Simulation summary

bare Cu(111) surface versus an amorphous Si₃N₄ surface with 4.3 NH₂ per nm² and 4.3 NH per nm², initial uptake of bis(acetylacetonato)dioxomolybdenum with no inhibitor, partial pressure of the precursor: 10 Pa
functional: transition-state theory on rev-vdW-DF2//r2SCAN+rVV10 (no better than guessing on published processes)
remark: this method missed its lab check on sticking probabilities; first steps on ideal surfaces, not a film's selectivity; one patch of a glass that a learned potential made; the slab has a lower form; this approach missed its lab check on selectivity; uptake on Cu(111) may be too high; uptake on Si3N4 may be too low
log10 of the uptake rate on Cu(111) over that on Si3N4 (250 °C): 0.9
log10 of the uptake rate on Cu(111) over that on Si3N4 (350 °C): 0.7